Compound, Space group, Case, Method, Remark, Result
manganese vanadium oxide (MnV2O7), "R-3, #148", -, r2SCAN+U, -, ΔEf -2.15 eV atom⁻¹
titanium nitride (Ti7N9), "C2/m, #12", -, r2SCAN, -, shear modulus 147 GPa; tensile modulus 365 GPa
palladium oxide (PdO2), "Pnnm, #58", -, r2SCAN+rVV10, -, shear modulus 55 GPa; tensile modulus 139 GPa
Cd2Si2AsP3, "C2, #5", -, r2SCAN, -, bulk elastic modulus 79 GPa
Ta-Ru-Sn compound Ta3Ru8Sn5, "P4/mmm, #123", -, r2SCAN, -, mean atomic volume 16.2 Å3/atom
calcium scandium oxide (CaSc2O4), "Pnma, #62", (100) facet, r2SCAN, -, surface formation energy 1.33 J/m^2
scandium niobium aluminum silicide (Sc2Nb3Al2Si2), "Pnma, #62", (101) facet, r2SCAN, "on (101), C next to Nb and Sc, H to Nb", ΔE‡_diss from CH4(g) (r²SCAN) 0.34 eV; dissociation barrier of adsorbed CH4 (r2SCAN) 0.63 eV; energy of the CH4 dissociation transition state with the r2SCAN functional 0.34 eV
barium hafnium oxide (Ba3HfO5), "I4/mcm, #140", -, "an estimate of Ce³⁺'s light (r2SCAN+U ΔSCF and a learned potential's force constants, scaled to measurement)", in a strongly distorted host, "estimated Eem (Ce³⁺, 5d→4f) 2.14 eV"
Eu-Y-Pd compound EuYPd6, "P4/mmm, #123", -, r2SCAN, -, shear modulus 49 GPa; tensile modulus 130 GPa
platinum gallium selenide (Pt2GaSe6), "C2/m, #12", -, r2SCAN+D4, -, ρ 8.28 g/cm^3; signed distance to the hull of all other phases (positive above) 53 meV/atom; D(EF) 0.35 per eV per atom
calcium mercury tin arsenide (CaHgSn2As2), "P-3m1, #164", -, r2SCAN+rVV10, -, shear modulus 23 GPa; tensile modulus 57 GPa
Rb2Si4O9, P31m, -, r2SCAN+rVV10, -, signed distance to the hull of all other phases (positive above) 66 meV/atom